Computed values

At the DFT-HSE06 level, CaZrGeO<sub>5</sub> (C2/c, #15) shows a cell volume per atom of 13.5 Å³/atom.
According to DD-RSH-CAM, Al<sub>2</sub>Ga<sub>2</sub>SbAs<sub>3</sub> (Pmm2, #25) has a computed direct band gap of 1.415 eV.
At the DFT-HSE06 level, KTlI<sub>2</sub> (R3m, #160) (+4.5% uniaxial strain along [11-20]) shows a cell volume per atom of 46.3 Å³/atom.
At the DFT-PBEsol level, Ti<sub>2</sub>CuIn (P4/mmm, #123) shows a cell volume per atom of 16.0 Å³/atom.
According to DFT-PBEsol, Sn2GeSi5 (P3m1) (+1.6% biaxial strain in the (0001) plane, other dimensions held) has a lowest optical phonon frequency at Γ (imaginary shown as negative) of 46.01 cm⁻¹.
At the DFT-PBEsol level, WTa<sub>2</sub> (P-1, #2) shows a lowest optical phonon frequency at Γ (imaginary shown as negative) of 105.5 cm⁻¹.
At the N12-SX level, Na<sub>2</sub>PbSnCl<sub>6</sub> (R3, #146) shows a computed bandgap energy of 4.36 eV.
According to DFT-PBEsol, Sr<sub>3</sub>InO (Pm-3m, #221) has a density of states N(E) averaged over approximately E<sub>F</sub> ± 0.2 eV of 0.978 states/eV per atom, a Voigt–Reuss–Hill shear modulus of 17.72 GPa, an E<sub>VRH</sub> of 46.68 GPa, a C11 of 51.07 GPa, a C12 of 38.37 GPa and a C44 of 34.14 GPa.